* gaseous NiOF⁻, triplet, anion of: fluorooxonickel: ωB97X-D3(BJ) ω_harm (mode 1 of 4, numbered by increasing wavenumber) 172 1/cm, ω_harm (mode 2 of 4, numbered by increasing wavenumber) 175 1/cm, ω_harm (mode 3 of 4, numbered by increasing wavenumber) 542 1/cm, ω_harm (mode 4 of 4, numbered by increasing wavenumber) 911 1/cm
* a-InGaZnO4 (cooling rate 3 K/ps), O atom (bonded to 1 In, 1 Ga and 1 Zn; 3.39 Å from the defect) at interstitial H (charge +1; as a hydroxyl; nearest metals Zn at 2.3 Å, In at 2.7 Å, In at 2.7 Å, In at 2.8 Å and Zn at 3.0 Å): r²SCAN (remark: not checked against measurements; a learned potential made the glass; without the cell's charged background, about 0.2 eV higher per unit of positive charge; with the core hole its sign may differ) initial-state O 1s core-level shift (CLS) from the mean O binding energy in the defect-free film 0.28 eV, initial-state O 1s core-level binding energy shift relative to the same atom in the defect-free structure 0.01 eV
* gas-phase reaction Lu(OiPr)3 → Lu(OH)(OiPr)2 + propene: r2SCAN-D4//PBE0-D3(BJ) (remark: not checked against measurements) ΔH‡ (298 K), one step 258.0 kJ/mol
* 5-layer stack of WSe2 in AbA BcB CaC AbA CaC stacking, sites lettered from the bottom, anions in capitals: r2SCAN+rVV10 (remark: not checked against measurements) CBM energy at 0.56 of the distance from Γ to K, referenced to the top-surface vacuum level -3.830 eV, fraction of the CBM probability density in layer 1 from the bottom 24 %, fraction of the CBM probability density in layer 2 from the bottom 38 %, fraction of the CBM probability density in layer 3 from the bottom 26 %, fraction of the CBM probability density in layer 4 from the bottom 10 %, fraction of the CBM probability density in layer 5 from the bottom 3 %
* gas-phase reaction InH2(NMe2) → InH + HNMe2: transition-state theory on ωB97M(2)//PBE0-D3(BJ) (remark: not checked against measurements) log10 of the first-order rate coefficient at the high-pressure limit, in s⁻¹, at 200 °C -9.0, log10 of the first-order rate coefficient at the high-pressure limit, in s⁻¹, at 300 °C -5.0, log10 of the first-order rate coefficient at the high-pressure limit, in s⁻¹, at 400 °C -2.2
* a-In-Ga-Zn-O (In:Ga:Zn = 1:2:1) containing an H_i defect, 171-atom sample no. 8: HSE06 + transition-state theory with r2SCAN prefactors (remark: a learned potential made the glass; the activation energy is too high, to judge by measurements) log10 D (cm²/s) at 100 °C, q = +1 -23.3, log10 D (cm²/s) at 200 °C, q = +1 -18.6, log10 D (cm²/s) at 300 °C, q = +1 -15.5, log10 D (cm²/s) at 400 °C, q = +1 -13.3
* the reaction cyclo[CCCHCHCH]* → CHCHCHCC* on Si-terminated CoSi2(111): rev-vdW-DF2 C–C distance at the transition state (breaking bond) 2.51 Å, magnitude of the TS imaginary frequency with the slab atoms held fixed 291 1/cm, net Bader charge on the adsorbate in the activated complex -2.00 e, ΔZPE‡ (forward) -0.09 eV
* clean Al(111), N atom (bonded to 2 C and Si, and to Al of the surface) of intact adsorbed SiMe3(NMe2), coverage 0.91 per nm²: r2SCAN ΔSCF on r2SCAN+rVV10 geometries (remark: not checked against measurements; the hole is probably overscreened in this small cell) N 1s core-level shift vs. N bound to 2 C and Si in gas-phase DMATMS after adding the work function of the adsorbate-free surface 0.47 eV, final-state contribution to the N 1s core-level shift relative to N bonded to 2 C and Si in gas-phase SiMe3(NMe2) (work function of the adsorbate-free surface added) -2.32 eV
* reaction Ti(N(CH3)2)2(C2H5)Cl* + H* → Ti(N(CH3)2)2Cl* + C2H6* on Al-terminated γ-TiAl(110): harmonic transition-state theory on RPBE//rev-vdW-DF2 base-10 logarithm of the per-site forward rate constant in s⁻¹ at 200 °C and unit coverages 4.3, base-10 logarithm of the per-site forward rate constant in s⁻¹ at 300 °C and unit coverages 6.0, base-10 logarithm of the per-site forward rate constant in s⁻¹ at 400 °C and unit coverages 7.2, base-10 logarithm of the per-site reverse rate constant in s⁻¹ at 300 °C and unit coverages -6.3
* dangling bond on a Ga atom back-bonded to two As and one O, near the interface between Al2O3 and In0.5Ga0.5As(001) terminated by cations, 0.5 Å into the In0.5Ga0.5As from interface 2, the lower cation-terminated (001) face of In0.5Ga0.5As against Al2O3, total charge +1, reaction: Ga-H → bare Ga + H in a nearby bond: HSE (remark: one path at one site in one model; the bonds that change differ from those named; an end point may not be fully relaxed; the products have a lower arrangement; not checked against measurements) ETS − EFS 0.22 eV
* amorphous Al2O3 with 7.2 F per nm², reaction Al(CH3)* + F* + CH4(g) → Al(CH3)2* + HF(g) at a top Al atom (originally bonded to 2 O and 2 F), 1.11 nm² cell: r2SCAN+rVV10 (remark: not checked against measurements; a state may be metastable; one patch of a glass that a learned potential made; the surface is metastable, as it has a lower form) reaction energy of the ligand uptake step 2.49 eV
* gaseous AlH(iBu), name: hydrido(isobutyl)aluminium: CCSD(T)//ωB97X-D3(BJ) (remark: not checked against measurements) vertical IE 7.10 eV, EA (vertical) 0.69 eV, EA_adiab 1.11 eV, VDE of the anion 1.36 eV
* polar o-Hf0.5Zr0.5O2 with 12.5% of the cations replaced by Tb and 3.12% of the O sites left vacant as compensation, stress-free, one quasi-random Hf14Zr14Tb4O62 cell, single domain, axis 1 the long one and 3 along the polarization as counted from fluorite: GGA-PBEsol (remark: not checked against measurements) C11 318 GPa, C22 364 GPa, C33 367 GPa, C23 130 GPa, C13 114 GPa, C12 141 GPa
* the gas-phase dissociation TiCl3(StBu)⁺ → TiCl2(StBu) + Cl⁺: ωB97M-V//ωB97X-D3(BJ) (remark: not checked against measurements; the ion is at best metastable) dissociation energy D_0 7.74 eV
* Ir(111) surface with a 1/4 ML (2×2) oxygen overlayer in fcc hollow sites, Ge atom (in GeH2; bonded to 2 H, and to 2 Ir of the surface) of reacted GeH4 (split into GeH2 (on Ir) and 2 × H (on Ir)), coverage 0.98 per nm²: r2SCAN+rVV10 (remark: other products may be lower) bond distance R(Ge–H) 1.53 Å, Ge–Ir bond length to the surface 2.44 Å, height above the topmost non-hydrogen atom of the adsorbate-free surface 0.9 Å
* amorphous In-Zn oxide (In:Zn = 1:3), O atom (bonded to 2 In and 2 Zn; 3.15 Å from the defect) at interstitial H (charge -1; as H on metal; nearest metals Zn at 1.7 Å, Zn at 1.7 Å, In at 2.6 Å, Zn at 2.8 Å and Zn at 3.0 Å): LAK on r2SCAN geometries (remark: such values missed their lab check; a learned potential made the glass; usually not the lowest form at this charge; includes a lasting rearrangement of the glass) ¹⁷O quadrupole coupling constant (C_Q) 1.51 MHz